Calculations on Ag self-diffusion along the Σ5 (310)[001] symmetric tilt boundary in fcc Ag with DFT (r2SCAN) (remark: this method missed its lab check) yield an E_vf of Ag of 0.57 eV and a SIA formation energy of Ag of 0.28 eV.